HSE06 on r²SCAN geometries run on am-InGaZnO4, H atom (of a hydroxyl; nearest O at 1.011 and 1.63 Å; its O has In at 2.10 Å (which has 5 O), Ga at 2.22 Å (5 O), In at 2.28 Å (7 O)) at interstitial H (charge -1; as a hydroxyl; nearest metals In at 2.4 Å, Zn at 2.5 Å, Ga at 2.6 Å, Zn at 2.9 Å and In at 3.0 Å) (remark: such values missed their lab check, which had only other elements; a learned potential made the glass; the structure isn't a minimum in HSE06; it may ionize in a larger cell; metals trap two of the electrons, and in HSE06 such forms are almost never as stable as charge +1) finished: quadrupole coupling C_Q of ²H = 0.172 MHz, field-gradient asymmetry η = 0.12